crystal & system & theory & remark & Cl 2p3/2 binding energy shift relative to Cl bonded to In in gas-phase InCl3 [eV] & initial-state contribution to the Cl 2p3/2 core-level shift relative to Cl bonded to In in gas-phase InCl3 [eV] & final-state relaxation contribution to the Cl 2p3/2 chemical shift from chlorine bonded to indium in the free InCl3 molecule [eV] \\
\hline
InGaZnO4 (amorphous, bare surface) & Cl atom (bonded to In, and to Zn of the surface) of intact adsorbed InCl3, coverage 0.86 per nm² & r2SCAN ΔSCF on r2SCAN+rVV10 geometries & not checked against measurements; one small patch, and a learned potential made the glass & -1.17 & 0.16 & -1.33 \\